Computed values

Substitutional O complexed with substitutional Be in cubic diamond (C) (Q = +1, S = 1/2, point group ~Cs) was studied in DD-PBE0 on HSE06 geometries, where its net spin on all the Be atoms equals 0.11 electrons, its net spin on all the C atoms equals 0.88 electrons and its net spin on all the O atoms equals 0.01 electrons.